First-principles data

| Crystal | Symmetry | Case | Method | Remark | E_f [eV] |
|---|---|---|---|---|---|
| ScGa4AlN6 | P3m1 | neutral Sc-on-Ga antisite (site 1 of 4), 36-atom cell, from the pure elements | r2SCAN | - | -2.15 |
| Ru₃GeSi₂ | P4/mmm, No. 123 | neutral Ru monovacancy (14-fold site), 24-site supercell, all Δμ = 0 relative to the elemental phases | PET-OMAD-S (machine-learned potential) | - | 1.90 |
| Mg₂CdZn₅O₈ | R3m, No. 160 | neutral Cu at an interstitial site, 48-site supercell, all Δμ = 0 relative to the elemental phases | r2SCAN | - | 2.26 |
| CaCuBi | P31m, No. 157 | neutral Ca monovacancy, 27-site supercell, all Δμ = 0 relative to the elemental phases | r2SCAN | - | 2.45 |
| Pd₅HgSe | P4/mmm, No. 123 | neutral Pd monovacancy (12-fold site), 28-site supercell, all Δμ = 0 relative to the elemental phases | r²SCAN-L | doubtful: it includes the strain energy of another functional's geometry | 0.95 |
| In₆AsSb₅ | P4mm, No. 99 | neutral Sb monovacancy (site 1 of 5), 24-site supercell, all Δμ = 0 relative to the elemental phases | HSE06 | doubtful: it includes the strain energy of another functional's geometry | 0.56 |
| TiPtSi | Pnma | neutral Ti-on-Si antisite, 24-atom cell, from the pure elements | r2SCAN | - | 2.54 |
| IrAg₂Zn₅ | C2/m, No. 12 | neutral antisite Zn on the Ag sublattice, 32-site supercell, all Δμ = 0 relative to the elemental phases | r2SCAN | - | 0.05 |
| Ru₅CuAl₆ | Immm, No. 71 | neutral O at an interstitial site, 24-site supercell, all Δμ = 0 relative to the elemental phases | r²SCAN+rVV10 | - | -0.81 |
| Pt₈Cu | I4/mmm, No. 139 | neutral H at an interstitial site, Pt-rich environment, 27 atoms per supercell | HSE06 | doubtful: it includes the strain energy of another functional's geometry | 0.45 |
| Hf3Zr2S9Se | P3m1 | neutral Zr vacancy (site 2 of 2), 45-atom cell, from the pure elements | r²SCAN+rVV10 | doubtful: it includes the strain energy of another functional's geometry | 7.81 |
| PtPd₄Cu₃ | Pmma, No. 51 | neutral antisite Pd on the Pt sublattice, 32-site supercell, all Δμ = 0 relative to the elemental phases | r²SCAN+SOC | doubtful: it includes the strain energy of another functional's geometry | 0.13 |
| Mo₂VO₆ | P4₂/mnm, No. 136 | neutral Mo monovacancy, 36-site supercell, all Δμ = 0 relative to the elemental phases | r2SCAN | - | 2.98 |
| HfNb₂VN₄ | P3m1, No. 156 | neutral N self-interstitial, 32-site supercell, all Δμ = 0 relative to the elemental phases | TM | doubtful: it includes the strain energy of another functional's geometry | 4.25 |
| Cu7Al | Fm-3m | neutral H interstitial, 32-atom cell, Al-rich | r²SCAN+D3(BJ) | - | 0.46 |
| Ce5Fe2B6 | R-3m | neutral Ce vacancy (17-fold site), 52-atom cell, from the pure elements | HSE06 | doubtful: it includes the strain energy of another functional's geometry | 1.43 |
| InGa₃Al₃Sb₇ | Imm2, No. 44 | neutral Ga self-interstitial, 28-site supercell, all Δμ = 0 relative to the elemental phases | r2SCAN | - | 1.97 |
| La₂RhNiB₂N₂ | P4̄m2, No. 115 | neutral Ni monovacancy, 32-site supercell, all Δμ = 0 relative to the elemental phases | r2SCAN | - | 2.01 |
| Ti₂Nb₈Ge₃Si₃ | P1, No. 1 | neutral antisite Ti on the Si sublattice (site 1 of 2), 32-site supercell, all Δμ = 0 relative to the elemental phases | PET-OMat-S (machine-learned potential) | - | 2.58 |
| La2AgAu3Sn4 | P-4m2 | neutral La vacancy, 30-atom cell, from the pure elements | PET-OMat-S (machine-learned potential) | - | 3.18 |
| Sr3La3ScSe8 | R-3m | neutral Se vacancy (5-fold site), 30-atom cell, from the pure elements | OFR2 | doubtful: it includes the strain energy of another functional's geometry | 4.84 |
| Rb2RhF6 | P-3m1 | neutral Rb vacancy, 27-atom cell, from the pure elements | r²SCAN+rVV10 | - | 5.98 |
| VCrMnSi | F4̄3m, No. 216 | neutral Cr monovacancy, 32-site supercell, all Δμ = 0 relative to the elemental phases | PET-OMat-S (machine-learned potential) | - | 1.18 |
| Pb₅SnS₅Te | P3m1, No. 156 | neutral antisite Sn on the Pb sublattice (site 5 of 5), 36-site supercell, all Δμ = 0 relative to the elemental phases | rVV10 | - | 0.16 |